First-principles data

Formula, Symmetry, Method, Remark, Result
orthorhombic barium sulfate (BaSO₄), "Pnma, orthorhombic", GW (G0W0 from r2SCAN), -, theoretical band gap 9.59 eV
normal spinel magnesium orthotitanate, "Fd3̄m, cubic", r²SCAN, -, per-atom electron population of the occupied Ti(3d) states 2.0; Ti 3d-band center vs. VBM (occupied states) -2.27 eV; per-atom electron population of the occupied O(2p) states 5.2; O 2p-band center vs. VBM (occupied states) -1.60 eV
orthorhombic CaLa₂Zn₈, "Immm, orthorhombic", r²SCAN, -, ε2^inter(3 eV) 9.4; ε2^inter(5 eV) 6.5
Ca6YS8, Fm-3m, r²SCAN, "metallic, and in good metals electrons carry most of the heat", B/G 1.88; vl 5.82 km s⁻¹; transverse sound velocity 3.25 km s⁻¹; Debye velocity 3.61 km s⁻¹; θD 371 K; minimum lattice thermal conductivity 0.81 W m-1 K-1